First-principles data

- orthorhombic HfTa2C3 in Immm, orthorhombic, (010) surface, 6.7 Å thick film: PBEsol work function 3.42 eV
- TaMoN2, (10-10) film, about 8 Å thick: PBEsol work function 4.40 eV
- tetragonal La2Ni2In in P4/mbm, tetragonal, (100) surface, 3.8 Å thick film: PBEsol work function 2.48 eV
- orthorhombic PdNiSi2 in Pmc2_1, orthorhombic, (010) surface, 5.8 Å thick film: PBEsol work function 4.35 eV
- orthorhombic TiNbSi4 in F222, orthorhombic, (110) surface, 6.2 Å thick film: PBE work function 4.18 eV
- PdNiGe2 in P21/m, (010) surface, 3.6 Å film: PBE work function 4.61 eV
- WAlN2 in P3m1, (11-20) surface, 4.5 Å film: PBEsol work function 3.48 eV
- tetragonal Ni2MnGa in I4/mmm, tetragonal, (100) surface, 3.8 Å thick film: PBE work function 4.27 eV